At the r²SCAN+rVV10 level, a Cl atom (bonded to Si, and to Ti of the surface) of intact adsorbed SiMe3Cl on pristine anatase TiO2(101) (adsorption density 0.86 nm⁻²) (remark: at best metastable, as a reacted form is lower) shows a chlorine–silicon bond length of 2.12 Å, a Cl–Ti(surf) bond length of 2.78 Å and a height relative to the topmost heavy atom of the surface before adsorption of 1.8 Å. According to r²SCAN+rVV10, a Cl atom (in Cl2HSi; bonded to Si, and to Ga of the surface) of reacted SiHCl3 (split into Cl2HSi (on Ga and N) and Cl (on Ga)) on bare GaN (10-10) substrate (adsorption density 1.01 nm⁻²) (remark: other products may be lower) has a chlorine–silicon bond length of 2.17 Å, a Cl–Ga(surf) bond length of 2.42 Å and a height relative to the topmost heavy atom of the surface before adsorption of 2.1 Å.